DFT results

Within HSE06+BSE, InGaAs2O8 (C2) is found to have a binding energy of the lowest direct exciton of 0.985 eV and a refractive index at 589 nm with excitons of 1.784.
When BaTiO3 (Amm2) is measured, the refractive index is 2.395 (orthorhombic, at 589 nm, least principal value). Within HSE06+BSE, BaTiO3 (Amm2) is found to have a binding energy of the lowest direct exciton of 0.427 eV, an energy of the lowest bright exciton of 3.763 eV and a refractive index at 589 nm with excitons of 2.417.
Within HSE06+BSE, K3HCl2 (P-3m1, no. 164) (uniaxially strained by +1.5% along [11-20], zero transverse strain) is found to have a binding energy of the lowest direct exciton of 1.641 eV, an energy of the lowest bright exciton of 3.577 eV and a refractive index at 589 nm with excitons of 1.792.
Within HSE06+BSE, strontium hafnium oxide (SrHfO3) (R-3c, no. 167) is found to have a binding energy of the lowest direct exciton of 0.612 eV and a refractive index at 589 nm with excitons of 2.062.
Within G0W0+BSE, strontium titanium zirconium oxide (Sr3Ti2ZrO9) (P-3m1, no. 164) ((0001) in-plane biaxial strain of +1.2%) is found to have a binding energy of the lowest direct exciton of 0.567 eV, an energy of the lowest bright exciton of 3.862 eV and a refractive index at 589 nm with excitons of 2.239.
lutetium aluminum niobium oxide (LuAlNb2O8) (Cm, no. 8) was studied in HSE06+BSE (remark: doubtful), where its binding energy of the lowest direct exciton equals 0.782 eV, its energy of the lowest bright exciton equals 4.518 eV and its refractive index at 589 nm with excitons equals 2.099.
Y2O2Te (I4/mmm, no. 139) was studied in HSE06+BSE, where its binding energy of the lowest direct exciton equals 0.416 eV, its energy of the lowest bright exciton equals 2.690 eV and its refractive index at 589 nm with excitons equals 2.988.
Measurements on unstrained AlYO3 (Pnma) find a refractive index of 1.938 (at 589 nm). orthorhombic AlYO3 (under uniaxial strain of -1.2% in the [100] direction) was studied in HSE06+BSE, where its binding energy of the lowest direct exciton equals 0.640 eV and its refractive index at 589 nm with excitons equals 2.036.
cesium scandium cadmium fluoride (CsScCdF6) (P312, no. 149) was studied in HSE06+BSE, where its binding energy of the lowest direct exciton equals 2.240 eV, its energy of the lowest bright exciton equals 5.063 eV and its refractive index at 589 nm with excitons equals 1.525.
fergusonite TaLuO4 (C2/c, no. 15) (under uniaxial strain of -1.5% in the [001] direction) was studied in HSE06+BSE (remark: doubtful), where its binding energy of the lowest direct exciton equals 0.774 eV, its energy of the lowest bright exciton equals 5.411 eV and its refractive index at 589 nm with excitons equals 2.188.
Within HSE06+BSE, magnesium titanium fluoride (MgTiF6) (Fm-3m, no. 225) (keeping the MgZrF6 lattice) is found to have a binding energy of the lowest direct exciton of 3.731 eV, an energy of the lowest bright exciton of 4.224 eV and a refractive index at 589 nm with excitons of 1.557.
strontium cadmium oxide (Sr2CdO3) (P-3m1, no. 164) (keeping the Ca2CdO3 lattice) was studied in HSE06+BSE, where its binding energy of the lowest direct exciton equals 0.560 eV and its refractive index at 589 nm with excitons equals 2.133.
ordered CaSi1.5Ge0.5O5 (P-1, no. 2) was studied in HSE06+BSE, where its binding energy of the lowest direct exciton equals 0.887 eV and its refractive index at 589 nm with excitons equals 1.849.
Within HSE06+BSE, AlSiO3 (P-31m, no. 162) is found to have a binding energy of the lowest direct exciton of 1.497 eV, an energy of the lowest bright exciton of 5.699 eV and a refractive index at 589 nm with excitons of 1.748.
Within HSE06+BSE, Rb2GaAlO4 (I-4) is found to have a binding energy of the lowest direct exciton of 0.638 eV and a refractive index at 589 nm with excitons of 1.792.
Experimentally, unstrained BeO (P63mc) has a refractive index of 1.716 (powder, fired at 1300 C). Experimentally, unstrained BeO (wurtzite, P63mc) has an exciton binding energy of 175 meV. wurtzite BeO (P63mc, no. 186) (under uniaxial strain of +2.4% in the [1-100] direction) was studied in HSE06+BSE, where its binding energy of the lowest direct exciton equals 0.650 eV, its energy of the lowest bright exciton equals 8.672 eV and its refractive index at 589 nm with excitons equals 1.794.
Na2SnF6 (P-31m) (on the lattice of Na2TiF6) was studied in HSE06+BSE, where its binding energy of the lowest direct exciton equals 2.738 eV, its energy of the lowest bright exciton equals 5.617 eV and its refractive index at 589 nm with excitons equals 1.475.
SrGeV2O8 (P-3) was studied in HSE06+BSE, where its binding energy of the lowest direct exciton equals 1.870 eV, its energy of the lowest bright exciton equals 3.115 eV and its refractive index at 589 nm with excitons equals 2.001.
Within HSE06+BSE, lithium magnesium aluminum oxide (LiMg2AlO4) (I-42m, no. 121) is found to have a binding energy of the lowest direct exciton of 0.795 eV, an energy of the lowest bright exciton of 5.340 eV and a refractive index at 589 nm with excitons of 1.729.
scandium aluminum oxide (ScAlO3) (R-3, no. 148) (keeping the GaAlO3 lattice) was studied in HSE06+BSE, where its binding energy of the lowest direct exciton equals 0.903 eV, its energy of the lowest bright exciton equals 5.847 eV and its refractive index at 589 nm with excitons equals 2.033.
double perovskite InNaRb2F6 was studied in G0W0+BSE, where its binding energy of the lowest direct exciton equals 2.131 eV, its energy of the lowest bright exciton equals 7.855 eV and its refractive index at 589 nm with excitons equals 1.452.
Within HSE06+BSE, ordered Ba0.5Ca0.5WO4 (I-4m2, no. 119) (keeping the BaSrW2O8 lattice) is found to have a binding energy of the lowest direct exciton of 2.139 eV, an energy of the lowest bright exciton of 4.417 eV and a refractive index at 589 nm with excitons of 1.839.
Within HSE06+BSE, ScInSe2O6F2 (Pm) is found to have a binding energy of the lowest direct exciton of 1.317 eV, an energy of the lowest bright exciton of 3.938 eV and a refractive index at 589 nm with excitons of 1.893.
cesium thallium chloride (Cs2TlCl3) (Immm, no. 71) ((001) in-plane biaxial strain of +0.75%) was studied in HSE06+BSE, where its binding energy of the lowest direct exciton equals 1.298 eV, its energy of the lowest bright exciton equals 3.812 eV and its refractive index at 589 nm with excitons equals 1.924.